Calculated properties

According to SevenNet-0 (machine-learned potential), CaPd3Si6Sr2 in C2/m (on the lattice of Sr2CaNi3Si6) (remark: without LO-TO splitting) has a maximum zone-center phonon frequency (no LO-TO splitting) of 372 1/cm.
According to GGA-PBEsol, Nb2O7Sn2 in C2/m (remark: without LO-TO splitting) has a maximum zone-center phonon frequency (no LO-TO splitting) of 807 1/cm.